When the (11-20) surface plane of zinc metasilicate ilmenite (7.1 Å film) is calculated with optB88-vdW, the E_vac − E_CBM is 3.99 eV.